DFT results

## migration of the F atom deeper into tetragonal MoSi2 at its Si-terminated (112) surface, most weakly bound atom of a 4.8 atoms/nm² F adlayer (4 per cell), the rest remaining adsorbed, from its most stable subsurface site within 2.15 Å of the surface to its most stable site at a depth of 2.15–4.3 Å
r2SCAN+rVV10 on rescaled rev-vdW-DF2 geometries results
remark: not checked against measurements; a host atom moved far off its site; not the effective barrier, as the route passes a lower minimum that would trap the atom
saddle-point energy relative to the initial site, ZPE not included: 3.33 eV

## outward diffusion of oxygen at the Ni-terminated δ-Ni2Si(100) surface, b < a < c, O coverage 1.9 nm⁻², from the lowest-energy site at 2.15–4.3 Å depth to that at ≤ 2.15 Å
BEEF-vdW on rescaled rev-vdW-DF2 geometries results
remark: not checked against measurements; a lower route may have been missed; not the effective barrier, as the route passes a lower minimum that would trap the atom
saddle-point energy relative to the initial site, ZPE not included: 1.06 eV

## outward diffusion of P at the TiN(100) surface, 1.4 P atoms/nm², from the most stable site 2.15–4.3 Å below the surface to the most stable surface site
BEEF-vdW on rescaled rev-vdW-DF2 geometries results
remark: not checked against measurements; metastable, as a structure with a displaced host atom lies over 1 eV lower; the saddle leads to a state with a displaced host atom; not the effective barrier, as the route passes a lower minimum that would trap the atom
saddle-point energy relative to the initial site, ZPE not included: 0.49 eV

## outward F diffusion at the Al-terminated (110) facet of γ-TiAl, indices of the four-atom cell, the most weakly bound atom of an adsorbed layer of 4.4 F atoms/nm² (3 per cell), with the others left on the surface, from its most stable site up to 2.15 Å deep to that on the surface
rev-vdW-DF2 results
remark: not checked against measurements; the saddle leads to a state with another adatom moved; not the effective barrier, as the route passes a lower minimum that would trap the atom
saddle-point energy relative to the initial site, ZPE not included: 0.07 eV